monoclinic hafnium dioxide [P21/c, monoclinic], Si–O defect pair (Si_Hf–O_i), charge +1, spin 1/2, about C1 symmetry, nucleus: O with 1 O at 1.32 Å and 2 Hf at 2.20 to 2.53 Å, 1.32 Å from the atom with the most spin | r2SCAN on HSE06 geometries | ¹⁷O NQCC -15.2 MHz | ∫(ρ↑ − ρ↓) dV over the atom's Voronoi cell 0.316 electrons